DFT results

Compound; Symmetry; System; Functional; Formation energy [eV per atom]; lab value
hexagonal ScInS2; P6_3/mmc, No. 194; -; r2SCAN+rVV10; -1.5; -
tetragonal Ti4Co2Ga16H; I4mm, No. 107; spin-restricted; r²SCAN; -0.3; -
monoclinic Tb2W2Ge2C; C2/m, No. 12; -; GGA-PBEsol; -0.5; -
LiNbO3-type magnesium titanium trioxide; R3c, No. 161; -; r²SCAN; -3.2; MgTiO3 (geikielite, R-3): formation enthalpy -1572.6 kJ/mol (298.15 K)